Computed values

- bare Ru(0001), reaction Ru(tmm)(CO)3 → C7H5O3Ru* + H* (by C-H scission; Ru(tmm)(CO)3 = tricarbonyl(trimethylenemethane)ruthenium) at a full inhibitor layer of 2,2,6,6-tetramethyl-3,5-heptanedione (enol) (bound by Hthd → C11H19O2* + ½ H2; 1.9 per nm²), 1.57 nm² cell: r2SCAN+rVV10 (remark: not checked against measurements; the inhibitors move aside, over an unknown barrier) reaction energy to the adsorbed products, relative to the separated reactants 1.02 eV
- bare W(110), reaction HfCp(NMe2)3 → C11H22HfN3* + H* (by C-H scission; HfCp(NMe2)3 = (cyclopentadienyl)tris(dimethylamido)hafnium) at a full inhibitor layer of trichloro(propyl)silane (bound by Si(nPr)Cl3 → SiC3H7* + 3 Cl*; 1.3 per nm²), less one molecule per cell,, 1.48 nm² cell: optB88-vdW//r2SCAN+rVV10 (remark: not checked against measurements; the inhibitors move aside, over an unknown barrier) reaction energy to the adsorbed products, relative to the separated reactants -3.51 eV
- reaction Mo(C6H6)2* → Mo(cyclo[CCHCHCHCHCH])(C6H6)* + H* on Mo(111): r2SCAN+rVV10//rev-vdW-DF2 (remark: this method puts whole depositions too far uphill) energy change of the surface reaction, each species adsorbed on its own -4.18 eV
- a-HfO2 with a surface OH coverage of 6.7 per nm², reaction O-H* + RuCp2 → O-Ru(C5H5)* + CpH (RuCp2 = bis(cyclopentadienyl)ruthenium), 1.19 nm² of surface per supercell: ωB97M-V//r2SCAN+rVV10 (remark: not checked against measurements; one patch of a glass that a learned potential made) reaction energy to the adsorbed products, relative to the separated reactants 0.58 eV, reaction energy including product desorption, relative to the separated reactants 1.61 eV, net reaction energy with reactants and products at infinite separation and the surface annealed 1.28 eV, byproduct desorption energy, E_des 1.03 eV
- SiO2(101) surface (α-cristobalite) bearing 4.9 OH/nm² as single silanols, reaction O-SiH(NMe2)2* + O3 → O-SiH(NMe2)(NMeCH2-OOOH)* (oxidant's insertion; following O-H* + SiH(NMe2)3 → O-SiH(NMe2)2* + HNMe2; the grafted Si is bonded to one O of the surface), slab model with a 1.63 nm² lateral cell: HSE06-D3(BJ)//r2SCAN+rVV10 (remark: not checked against measurements) energy of reaction, from isolated reactants to product -2.29 eV, product energy referenced to the separated reactants, at the energetically preferred site found -2.57 eV
- elementary step CHCHCHC* + O* → CCHCHC* + OH* on Ir(111): r2SCAN+rVV10//rev-vdW-DF2 (remark: not checked against measurements) energy change of the surface reaction, each species adsorbed on its own -0.06 eV
- the reaction Ti(CH3)2Cp2* → Ti(cyclo[CCHCHCHCH])(CH3)2(Cp)* + H* on Si-terminated C54-TiSi2(111): RPBE//rev-vdW-DF2 (remark: this method puts whole depositions too far uphill) energy change of the surface reaction, each species adsorbed on its own 0.19 eV
- dissociation of adsorbed SiH2I into adsorbed SiH2 and I on the Ni/Si-terminated NiSi(111) surface: r2SCAN+rVV10//rev-vdW-DF2 (remark: not checked against measurements) energy change of the surface reaction, each species adsorbed on its own -0.65 eV
- the reaction cyclo[C(O)CCHCHCHCHCHCH]* + O* → cyclo[C(O)CCCHCHCHCHCH]* + OH* on Cu(111): rev-vdW-DF2 (remark: not checked against measurements) energy change of the surface reaction, each species adsorbed on its own 0.10 eV
- elementary step CH2NH* + * → CH2* + NH* on Ni(111): r2SCAN+rVV10//rev-vdW-DF2 (remark: not checked against measurements) energy change of the surface reaction, each species adsorbed on its own -0.37 eV